Calculated properties

When AuH3K (No. 139) is calculated with r²SCAN, the in-plane (ab) hole effective mass is 0.21 m0 and the c-axis hole mass mh,c is 2.2 m0. When LaPtSi (P-6m2) is calculated with r²SCAN, the interband imaginary permittivity ε″ at 3 eV is 6.9 and the interband imaginary permittivity ε″ at 5 eV is 8.2.